{"compound": "RuIrO4", "space_group": "Cmmm", "method": "r2SCAN+DMFT at 600 K with no U on the anions, paramagnetic, from the conductivity under 0.5 eV", "plasma energy of the conductivity under 0.5 eV by DMFT [eV]": 3.83}
{"compound": "Ti-Fe compound TiFe7", "space_group": "Im-3m", "method": "r2SCAN+DMFT at 600 K with a fixed double counting, paramagnetic, from the conductivity under 0.5 eV", "plasma energy of the conductivity under 0.5 eV by DMFT [eV]": 5.01}
{"compound": "CaFe2O4-type NaO4Ti2", "method": "r2SCAN+DMFT at 600 K with no U on the anions, paramagnetic, from the conductivity under 0.5 eV", "plasma energy of the conductivity under 0.5 eV by DMFT [eV]": 1.86}
{"compound": "zirconium titanium nitride Zr2TiN2", "space_group": "Immm", "system": "double counting: following, bands: r2scan, kelvin: 600, wavelength: 633", "method": "r2SCAN+DMFT at 600 K with no U on the anions, paramagnetic, from the conductivity under 0.5 eV", "plasma energy of the conductivity under 0.5 eV by DMFT [eV]": 4.70}
{"compound": "thorium iron germanide ThFe2Ge2", "space_group": "I4/mmm", "method": "r2SCAN+DMFT at 600 K with a fixed double counting, paramagnetic, from the conductivity under 0.5 eV", "plasma energy of the conductivity under 0.5 eV by DMFT [eV]": 3.35}
{"compound": "Li3ZnNb4O12", "space_group": "P1", "method": "r2SCAN+DMFT at 600 K with no U on the anions, paramagnetic, from the conductivity under 0.5 eV", "plasma energy of the conductivity under 0.5 eV by DMFT [eV]": 2.11}
{"compound": "Fe7Pt", "space_group": "Im-3m", "method": "r2SCAN+DMFT at 600 K with a fixed double counting, paramagnetic, from the conductivity under 0.5 eV", "plasma energy of the conductivity under 0.5 eV by DMFT [eV]": 5.28}
{"compound": "BFe5Ge2", "space_group": "I4/mcm", "system": "double counting: fixed, kelvin: 600, wavelength: 633", "method": "r2SCAN+DMFT at 600 K with a fixed double counting, paramagnetic, from the conductivity under 0.5 eV", "plasma energy of the conductivity under 0.5 eV by DMFT [eV]": 4.12}